{"formula": "BaAlSiH", "sg": "P3m1", "xc": "revPBE+D3(BJ)", "calculated Eg [eV]": 0.74}
{"formula": "SiGe", "sg": "P-6m2", "case": "+3.6% biaxial strain in the (0001) plane", "xc": "GGA-PBEsol", "C44 [GPa]": 41.57, "E(ε) − E(0) [meV atom⁻¹]": 31.34, "average in-plane stress (σxx + σyy)/2 (tensile > 0) [GPa]": 6.081, "Poisson's ratio from the Hill-averaged bulk and shear moduli": 0.176, "polycrystalline longitudinal sound velocity [km/s]": 5.862, "vt (polycrystal) [km/s]": 3.676}